Simulation summary

Al1 Cl4 Hg2 Tl1 (P1); r²SCAN+rVV10; electron DOS mass mde: 1.0 mₑ; electron effective density of states (Nc) at room temperature: 2.6e+19 per cm³; splitting between the lowest and second-lowest conduction bands: 0.68 eV; hole mass: 0.61 mₑ; m*_DOS,h: 1.1 mₑ; effective density of states at the valence band edge at room temperature: 2.9e+19 per cm³
C3H10N10O (P-1); r²SCAN+rVV10; elastic stiffness C45: -0.5 GPa; elastic stiffness C46: -3.1 GPa; elastic stiffness C56: -1.8 GPa